DFT results

Within rVV10+SOC, PtCu2Al [P4/mmm] is found to have a theoretical electronic band gap of 0.00 eV.